First-principles data

compound & space group & system & method & remark & result \\
\hline
the gas-phase dissociative ionization e⁻ + MoF → Mo + F⁺ + 2 e⁻ & - & - & PBE0-D3(BJ)//ωB97X-D3(BJ) & not checked against measurements & thermodynamic threshold energy at 0 K 22.10 eV \\
elementary step CH$_3$C(N)NC(CH$_2$)CHO* + * → CH$_3$C(N)NC(CH$_2$)CO* + H* on Cu(111) & - & - & rev-vdW-DF2 & - & r(C···H) of the scissile bond in the transition structure 1.77 angstrom; transition-state imaginary-mode wavenumber with immobile slab atoms, sign dropped 380 cm^-1; total net Bader charge of the adsorbed species in the TS geometry -1.21 e; ZPE difference between transition state and initial state -0.18 eV \\
partially I-substituted Ge(111):H (one H per top Ge atom, 0.8 H nm⁻² exchanged for I) & - & reaction H(surface) + 1/2 I2(g) → I(surface) + 1/2 H2(g), 1.25 nm² cell & rev-vdW-DF2//r²SCAN+rVV10 & r2SCAN+rVV10 missed its lab check on metals & ΔE$_r$ averaged over coverage from 0 to this value -1.10 eV \\
(010)-oriented YF$_3$ surface & - & reaction Y* + 3 F* + 2 SiCl4(g) → Y vacancy + YFCl2(g) + 2 SiFCl3(g) at a top Y atom (originally bonded to 8 F), 1.66 nm² cell & HSE06-D3(BJ)//r²SCAN+rVV10 & r2SCAN+rVV10 missed its lab check on which materials etch & overall reaction energy, normalised to the number of atoms removed 5.03 eV \\
a-In–Ga–Zn–O with cation ratio In:Ga:Zn = 3:1:2 & - & O atom (bonded to 2 In and 1 Ga; 3.02 Å from the defect) at interstitial H (charge -1; as a hydroxyl; nearest metals Zn at 2.3 Å, In at 2.4 Å, In at 2.7 Å, In at 2.8 Å and In at 3.0 Å) & DFT-r2SCAN & such values missed their lab check; a learned potential made the glass; metals trap two of the electrons, and in HSE06 such forms are almost never as stable as charge +1; includes a lasting rearrangement of the glass & ¹⁷O C_Q 4.55 MHz; EFG tensor asymmetry 0.43 \\
rhombohedral indium gallium zinc oxide & R3m & point defect Be$_{In}$, ordered model, charge -1, Be relaxed off the site, no free-carrier scattering, 1e20 defects/cm³, averaged over directions & r²SCAN + T-matrix and Boltzmann transport & this method missed its lab check on dopants that give free carriers; the defect's scattering is probably a little low; the real, disordered material conducts heat much less well & κ$_{lat}$ at room temperature with boundary scattering (L = 20 nm) 4.87 W m⁻¹ K⁻¹; κ$_{lat}$ at room temperature with boundary scattering (L = 100 nm) 8.30 W m⁻¹ K⁻¹; κ$_{lat}$ at room temperature with boundary scattering (L = 1000 nm) 14.1 W m⁻¹ K⁻¹ \\
a-In–Ga–Zn–O with cation ratio In:Ga:Zn = 1:1:2 & - & Zn atom (bonded to 4 O at 1.84 to 2.05 Å), defect-free, quenched sample 4 & DFT-r2SCAN & such values missed their lab check; a learned potential made the glass & ⁶⁷Zn C_Q -29.4 MHz; EFG tensor asymmetry 0.48 \\
RuAl (CsCl prototype), Σ5 (310)[001] symmetric tilt GB, Mn on Al site & - & substituting for Al 3.2 Å from the boundary plane, one solute atom per 0.84 nm² & DFT-r2SCAN & not checked against measurements & solute segregation energy, referenced to a substitutional site in bulk RuAl (negative values favour segregation) 0.07 eV \\